Task: estimate the DFT-r2SCAN result for the (010) surface of CuGaO2 [Pna21] (ending in O over CuGa).
Answer: vertical relaxation of surface oxygen (negative towards the centre of the slab) 0.16 Å

Task: estimate the DFT-r2SCAN result for SnFe₃Ge(0001) surface [R3̄m, No. 166] (terminated by a half-occupied layer of Sn over Fe₃Ge).
Answer: vertical relaxation of surface tin (negative towards the centre of the slab) 0.06 Å

Task: estimate the DFT-r2SCAN result for chalcopyrite ZnGeAs₂(101) surface (terminated by a half-occupied layer of As over Zn, As and Ge).
Answer: vertical relaxation of surface arsenic (negative towards the centre of the slab) -0.20 Å

Q: What does DFT-r2SCAN give for Mg₃PtO₈B₂(111) surface [C2/m, No. 12] (terminated by O over a half-occupied layer of Mg₂B₂, 2 O, O and MgPt)?
A: The vertical relaxation of surface oxygen (negative towards the centre of the slab) is -0.40 Å.